Simulation summary

With DFT-r2SCAN, we obtain for CsRbFeH$_4$ in #119 a mass density of 2.883 g/cm3, an avg. NN distance r$_{NN}$ of 2.036 Å, a unit-cell parameter a of 6.362 Å, a lattice constant c of 7.919 Å, an avg. distance from Cs to its 8 NNs of 3.061 Å and an avg. distance from Rb to its 8 NNs of 3.061 Å.
Calculations on Au$_6$ZnCu in #123 with DFT-r2SCAN yield a mass density of 16.58 g/cm3, an avg. NN distance r$_{NN}$ of 2.836 Å, an avg. distance from Cu to its 12 NNs of 2.848 Å and an avg. distance from Zn to its 12 NNs of 2.857 Å.
Calculations on Co$_2$NiAl$_3$ in #65 with DFT-r2SCAN yield a mass density of 6.167 g/cm3, an avg. NN distance r$_{NN}$ of 2.453 Å and an avg. distance from Ni to its 14 NNs of 2.632 Å.
With DFT-HSE06, we obtain for RhPS in #198 a mass density of 6.209 g/cm3, an avg. NN distance r$_{NN}$ of 2.201 Å, a unit-cell parameter a of 5.620 Å and an avg. distance from P to its 4 NNs of 2.284 Å. As measured, RhPS (pyrite type) has a density of 6.14 g/cm³ (298 K, X-ray density).
Calculations on BeZnCuGaSe4 in I-4 with DFT-PBEsol yield a mass density of 5.287 g/cm3, an avg. NN distance r$_{NN}$ of 2.308 Å, a unit-cell parameter a of 5.499 Å, a lattice constant c of 10.88 Å, an avg. distance from Be to its 4 NNs of 2.242 Å and an avg. distance from Zn to its 4 NNs of 2.446 Å.
With DFT-r2SCAN, we obtain for Ta$_7$Nb$_5$Cr$_4$ in #215 a mass density of 12.35 g/cm3, an avg. NN distance r$_{NN}$ of 2.761 Å, a unit-cell parameter a of 6.388 Å, an avg. distance from Nb to its 8 NNs of 2.766 Å and an avg. distance from Ta to its 8 NNs of 2.767 Å.
With DFT-HSE06, we obtain for CsRbTlCl$_5$ in #44 a mass density of 3.333 g/cm3, an avg. NN distance r$_{NN}$ of 2.778 Å, an avg. distance from Cs to its 10 NNs of 3.746 Å and an avg. distance from Rb to its 10 NNs of 3.749 Å.
Calculations on Ba2InGaO5 in Cm with DFT-HSE06 yield a mass density of 6.161 g/cm3, an avg. NN distance r$_{NN}$ of 2.095 Å, a unit-cell parameter a of 11.39 Å, a lattice parameter b of 4.207 Å, a lattice constant c of 6.293 Å and a lattice angle β of the conventional cell of 105.5 °.
Calculations on CsRb$_2$CdF$_5$ in #71 with DFT-r2SCAN yield a mass density of 4.502 g/cm3, an avg. NN distance r$_{NN}$ of 2.457 Å, a unit-cell parameter a of 4.407 Å, a lattice parameter b of 6.519 Å, a lattice constant c of 13.13 Å and an avg. distance from Rb to its 7 NNs of 2.851 Å.
Calculations on Ta2ZnCl6 in C2/m with r2SCAN+D3(BJ) yield a mass density of 5.827 g/cm3, an avg. NN distance r$_{NN}$ of 2.445 Å, a unit-cell parameter a of 13.95 Å, a lattice parameter b of 3.290 Å, a lattice constant c of 8.414 Å and a lattice angle β of the conventional cell of 109.2 °.
With DFT-r2SCAN, we obtain for Sn4Cd4S4Te3Se in Fmm2 a mass density of 6.039 g/cm3, an avg. NN distance r$_{NN}$ of 2.789 Å, a unit-cell parameter a of 8.361 Å, a lattice parameter b of 11.74 Å, a lattice constant c of 16.98 Å and an avg. distance from Se to its 6 NNs of 3.025 Å.
Calculations on Ni$_6$Co$_5$Al in #71 with DFT-PBEsol yield a mass density of 8.829 g/cm3, an avg. NN distance r$_{NN}$ of 2.419 Å, a unit-cell parameter a of 3.454 Å, a lattice parameter b of 7.058 Å, a lattice constant c of 10.40 Å and an avg. distance from Co to its 12 NNs of 2.458 Å.